bixbyite In<sub>2</sub>O<sub>3</sub>, gallium substitutional on indium, charge +1, spin 1/2, on the In site with 6 O at a mean 2.18 Å, about C1 symmetry / PBEsol on HSE06 geometries / net spin on all the Ga atoms -0.01 electrons / net spin on all the In atoms -0.01 electrons / net spin on all the O atoms 1.02 electrons
Sc-substituted wurtzite GaN (16.7% of all cation sites) with substitution limited to every second c-plane cation layer, stress-free, Ga40Sc8N48 cell / r2SCAN+rVV10 / mean Born effective charge of Ga (perpendicular to c) 2.68 e / mean Born effective charge of Ga (along c) 2.78 e / mean Born effective charge of Sc (perpendicular to c) 3.04 e / mean Born effective charge of Sc (along c) 3.21 e / mean Born effective charge of N (perpendicular to c) -2.74 e / mean Born effective charge of N (along c) -2.85 e